DFT results

## a-SiO2 (normal density, bond-switching model), reaction Si-O + H2O → Si-OH + H-O of one molecule with one Si-O bond, at one 1.63 Å bond picked for a low transition state, with the attacked Si bonded to 4 O, and the leaving O to 2 Si at an angle of 130° to the bond, with the molecule beside it, before it reacts
r2SCAN+rVV10 results
remark: the glass is a bond-switching model
separation between the Si under attack and the departing O: 1.67 Å
Si–O_mol distance at the attacked Si: 1.99 Å
interatomic distance between the reacting molecule's O and the migrating H: 0.98 Å
interatomic distance between the departing O and the migrating H: 2.25 Å